Computed values

tetragonal GaInN₄Y₂ in P4̄2m, tetragonal, In-site Cd, site fraction 1/4 by PBE -> lattice constant a 5.127 Å, lattice constant c 4.887 Å, mean distance from the doped site to its 4 nearest neighbours 2.330 Å, change in volume per atom 0.119 %